Task: estimate the LDA (VWN) result for Ag3Au2CuSn6 (#148).
Answer: electronic DOS in a window of about ±0.4 eV centered on the Fermi energy 0.374 states/eV per atom

Q: What does PBEsol give for Si(Tl) in TlBS3 (#14) (x_Si = 12.5%)?
A: The net magnetic moment of the simulation cell (spin only) is 1.003 Bohr magnetons and the largest single-site spin moment (m_max) is 0.158 Bohr magnetons.